Simulation summary

CaBeO2 [P3121] was studied in an optimally tuned hybrid, where its computed band gap equals 8.25 eV.

Within r²SCAN+D4, Au2(SeO3)2(SeO4) [Cmc21] is found to have a bulk modulus of 40 GPa.

Within r2SCAN, the (103) surface of PrCo2As2 [I4/mmm] is found to have a work function of 3.99 eV.

Within r2SCAN, the (100) facet of NaCl-type strontium monotelluride is found to have an adsorption energy of whole H2 in r2SCAN of -0.08 eV.

Within PBEsol, Ti2NbBi [P4/mmm] is found to have a density of 8.96 g/cm³, an energy above competing phases of -14 meV/atom and a states at Fermi level of 0.77 per eV per atom.

Within r2SCAN, Ta6MoFe [Pm-3] is found to have a formation energy of 0.02 eV/atom.

Within r2SCAN, BiScO4 [P2/c] (remark: no self-trapped carrier was found) is found to have an electron self-trapping energy of 0.00 eV.

Within r²SCAN+rVV10, the (101) facet of CuHgTe2 [I-42d] is found to have a surface energy of 0.45 J/m2.